According to GGA-PBEsol, the band of the symmetric N-H stretch of weakly hydrogen-bonded NH2 bonded to Si (4 modes per cell) at the reacting site before the step N-H* + Hf(MeCp)2Me(OMe) → N-Hf(MeCp)2(OMe)* + CH4 on β-Si$_3$N$_4$(0001) covered with NH$_2$ (6.0 nm⁻²) and NH (6.0 nm⁻²) (1.5 nm² cell) (remark: such values missed their lab check in r2SCAN+rVV10) has an intensity-weighted mean harmonic frequency of 3367 cm⁻¹.
At the RPBE at r2SCAN's lattice level, the H$_{\mathrm{i}}$-Va$_{\mathrm{Si}}$ complex in 4H-silicon carbide (4H polytype, charge -3, Cs symmetry, local vibrational mode: the 2nd highest of 3 found about its light atoms, a bend or wag of H across its bond to C) (remark: further local modes may be missing) shows a mode frequency (harmonic) of 1001 cm⁻¹.
According to ωB97X-D3(BJ), gaseous RhH2F⁺ (quartet, rearranged, cation of: fluorodihydridorhodium) (remark: a ground state's spin is unsure) has a harm. freq. (mode 1/6, ascending) of 182 cm⁻¹, a harm. freq. (mode 2/6, ascending) of 359 cm⁻¹, a harm. freq. (mode 3/6, ascending) of 691 cm⁻¹, a harm. freq. (mode 4/6, ascending) of 751 cm⁻¹, a harm. freq. (mode 5/6, ascending) of 1146 cm⁻¹ and a harm. freq. (mode 6/6, ascending) of 3799 cm⁻¹.
At the GGA-PBEsol level, the band of the symmetric N-C stretch of CH3 bonded to N (mixed with the rock of CH3 bonded to N; one mode per cell) at the reacting site after the step O-Hf(C5H5)(NMe2)2* → O-HfH(C5H5)(NMe2)* + MeN=CH2 (earlier: HfCp(NMe2)3 binds at O-H and loses NMe2 as HNMe2) on Q³ α-cristobalite SiO$_2$(101) surface (4.9 SiOH nm⁻²) (1.6 nm² cell) (remark: such values missed their lab check in r2SCAN+rVV10; the product may have lower forms) shows a harmonic normal-mode frequency of 952 cm⁻¹.
According to GGA-PBEsol, the band of the antisymmetric deformation of SiH3 bonded to Ge (2 modes per cell) at the reacting site after the step SiH4(g) → SiH3* + H* (at neighbouring atoms of two dimers in one row (bare Ge and bare Ge)) on pristine Si(001)(2×1) (2.4 nm² cell) (remark: the product may have lower forms) has an intensity-weighted mean harmonic frequency of 888 cm⁻¹.
At the rev-vdW-DF2 level, the band of the Ru-C stretch of CH bonded to two C and Ru (mixed with the skeletal bend at CH bonded to two C and Ru; the higher in wavenumber of 2 such; one mode per cell) at the reacting site after the step aniline → NHPh* + H* (aniline dissociates at a bond to H) on Ru(0001) (clean) (1.0 nm² cell) (remark: such values missed their lab check in r2SCAN+rVV10; the product may have lower forms) shows a harmonic normal-mode frequency of 507 cm⁻¹.
According to rev-vdW-DF2, the band of the O-H stretch of hydrogen-bonded OH bonded to two Hf (the higher in wavenumber of 2 such; one mode per cell) at the reacting site after the step O-H* + HfI4 → O-HfI3* + HI on hydroxylated monoclinic HfO$_2$($\bar{1}$11) slab carrying 2.3 bridging and 2.3 terminal OH groups per square nanometer (1.3 nm² cell) (remark: such values missed their lab check in r2SCAN+rVV10; the product may have lower forms) has a harmonic normal-mode frequency of 3375 cm⁻¹.
At the ωB97X-D3(BJ) level, gaseous SiOCl2⁺ (doublet, cation of: dichlorooxosilicon) shows a harm. freq. (mode 1/6, ascending) of 185 cm⁻¹, a harm. freq. (mode 2/6, ascending) of 200 cm⁻¹, a harm. freq. (mode 3/6, ascending) of 264 cm⁻¹, a harm. freq. (mode 4/6, ascending) of 536 cm⁻¹, a harm. freq. (mode 5/6, ascending) of 801 cm⁻¹ and a harm. freq. (mode 6/6, ascending) of 1006 cm⁻¹.
According to HSE06 at r2SCAN's lattice, Al on Zr's site next to interstitial H in monoclinic ZrO2 (P21/c) (charge -2, C1 symmetry, local vibrational mode: the 2nd highest of 3) has a harmonic vibrational frequency (72-site supercell, single k-point) of 1337 cm⁻¹.
According to ωB97X-D3(BJ), gaseous RuH(CO)⁺ (triplet, cation of: carbonylhydridoruthenium) has a harm. freq. (mode 1/6, ascending) of 366 cm⁻¹, a harm. freq. (mode 2/6, ascending) of 379 cm⁻¹, a harm. freq. (mode 3/6, ascending) of 460 cm⁻¹, a harm. freq. (mode 4/6, ascending) of 680 cm⁻¹, a harm. freq. (mode 5/6, ascending) of 2206 cm⁻¹ and a harm. freq. (mode 6/6, ascending) of 2266 cm⁻¹.
At the RPBE at r2SCAN's lattice level, the H$_{\mathrm{i}}$-N$_{\mathrm{O}}$ complex in β-gallium oxide (charge 0, at a 3-fold site of O, Cs symmetry, local vibrational mode: the highest of 3, mainly a stretch of N-H) shows a mode frequency (harmonic) of 3144 cm⁻¹.
At the ωB97X-D3(BJ) level, gaseous TaFCl⁻ (triplet, anion of: chlorofluorotantalum) (remark: a ground state's spin is unsure) shows a harm. freq. (mode 1/4, ascending) of 69 cm⁻¹, a harm. freq. (mode 2/4, ascending) of 72 cm⁻¹, a harm. freq. (mode 3/4, ascending) of 324 cm⁻¹ and a harm. freq. (mode 4/4, ascending) of 599 cm⁻¹.
At the ωB97X-D3(BJ) level, gaseous GaHBr2 (name: dibromohydridogallium) shows a harm. freq. (mode 1/6, ascending) of 94 cm⁻¹, a harm. freq. (mode 2/6, ascending) of 298 cm⁻¹, a harm. freq. (mode 3/6, ascending) of 350 cm⁻¹, a harm. freq. (mode 4/6, ascending) of 440 cm⁻¹, a harm. freq. (mode 5/6, ascending) of 610 cm⁻¹ and a harm. freq. (mode 6/6, ascending) of 2086 cm⁻¹.
According to ωB97X-D3(BJ), gaseous BH2I⁺ (doublet, cation of: iodoborane) has a harm. freq. (mode 1/6, ascending) of 498 cm⁻¹, a harm. freq. (mode 2/6, ascending) of 547 cm⁻¹, a harm. freq. (mode 3/6, ascending) of 882 cm⁻¹, a harm. freq. (mode 4/6, ascending) of 1072 cm⁻¹, a harm. freq. (mode 5/6, ascending) of 2638 cm⁻¹ and a harm. freq. (mode 6/6, ascending) of 2795 cm⁻¹.
At the ωB97X-D3(BJ) level, gaseous InClI⁺ (singlet, cation of: chloroiodoindium) shows a harm. freq. (mode 1/4, ascending) of 76 cm⁻¹, a harm. freq. (mode 2/4, ascending) of 77 cm⁻¹, a harm. freq. (mode 3/4, ascending) of 244 cm⁻¹ and a harm. freq. (mode 4/4, ascending) of 471 cm⁻¹.
At the rev-vdW-DF2 level, the band of the umbrella of CH3 bonded to Si (one mode per cell) at the reacting site after the step SiH3CH3(g) → SiH2CH3* + H* (at two bonded surface atoms (bare Ge and bare Ge)) on (110)-oriented germanium with hydrogen surface termination outside the reaction site (1.4 nm² cell) (remark: the product may have lower forms) shows a harmonic normal-mode frequency of 1234 cm⁻¹.
According to r2SCAN+rVV10, a gain peak (mostly the O-H stretch of OH bonded to two Al) in the infrared difference spectrum (after less before, reacting groups only, field normal to the surface, 20 cm-1 line width) of the step O-H* + MoOCl4 → O-MoOCl3* + HCl on hydroxylated α-Al2O3(0001), with 15.3 bridging OH per nm² (1.4 nm² cell) (remark: such values missed their lab check in r2SCAN+rVV10; the product may have lower forms) has a harmonic normal-mode frequency of 3833 cm⁻¹.
At the HSE06 at r2SCAN's lattice level, the H$_{\mathrm{i}}$-As$_{\mathrm{N}}$ complex in wurtzite gallium nitride (P6$_3$mc) (charge +1, Cs symmetry, local vibrational mode: the highest of 4, mainly a stretch of N-H) shows a harmonic vibrational frequency (72-site supercell, single k-point) of 3166 cm⁻¹.
According to r2SCAN+rVV10, the band of the S-H stretch of SH2 bonded to Zn (the 5th highest in wavenumber of 6 such; one mode per cell) on zinc-blende ZnS(110), with one H2S for each top Zn, a third of them split into SH and H (1.2 nm² cell) has a harmonic normal-mode frequency of 2259 cm⁻¹, a band position with Morse anharmonic correction of 2079 cm⁻¹ and a ν̃_harm with H replaced by ²H of 1624 cm⁻¹.
According to GGA-PBEsol, the band of the bend of OH bonded to three Zn (the lower in wavenumber of 2 such; one mode per cell) at the reacting site before the step O-H* + SiMe3(NMe2) → O-SiMe3* + HNMe2 on (0001) facet of hexagonal wurtzite ZnO hydroxylated to 5.6 bridging OH sites per nm² (1.1 nm² cell) (remark: such values missed their lab check in r2SCAN+rVV10; the slab has an unscreened polarization field; less sure, as it couples to atoms that were held) has a harmonic normal-mode frequency of 432 cm⁻¹.
According to r²SCAN, the N$_{\mathrm{i}}$-H$_{\mathrm{i}}$ complex in wurtzite aluminum nitride (charge 0, C1 symmetry, local vibrational mode: the 3rd highest of 4, mainly a stretch of N-N) has a mode frequency (harmonic) of 1113 cm⁻¹, a harmonic frequency ω with nitrogen-15 substituted for the defect's nitrogen-14 atom of 1091 cm⁻¹ and a harmonic frequency with ¹⁵N substituted for ¹⁴N at an N site 1.46 Å from the defect N atom of 1101 cm⁻¹.
At the PBEsol at r2SCAN's lattice level, the H$_{\mathrm{i}}$-Y$_{\mathrm{Sn}}$ complex in romarchite (tin monoxide) (charge 0, C4v symmetry, local vibrational mode: the highest of 2, mainly a stretch of Y-H) shows a mode frequency (harmonic) of 1295 cm⁻¹.
At the ωB97X-D3(BJ) level, gaseous SnHF2⁻ (singlet, anion of: difluorohydridotin) shows a harm. freq. (mode 1/6, ascending) of 172 cm⁻¹, a harm. freq. (mode 2/6, ascending) of 471 cm⁻¹, a harm. freq. (mode 3/6, ascending) of 492 cm⁻¹, a harm. freq. (mode 4/6, ascending) of 568 cm⁻¹, a harm. freq. (mode 5/6, ascending) of 605 cm⁻¹ and a harm. freq. (mode 6/6, ascending) of 1550 cm⁻¹.
At the ωB97X-D3(BJ) level, gaseous BHCl2⁺ (doublet, cation of: dichloroborane) shows a harm. freq. (mode 1/6, ascending) of 109 cm⁻¹, a harm. freq. (mode 2/6, ascending) of 296 cm⁻¹, a harm. freq. (mode 3/6, ascending) of 478 cm⁻¹, a harm. freq. (mode 4/6, ascending) of 616 cm⁻¹, a harm. freq. (mode 5/6, ascending) of 1192 cm⁻¹ and a harm. freq. (mode 6/6, ascending) of 1726 cm⁻¹.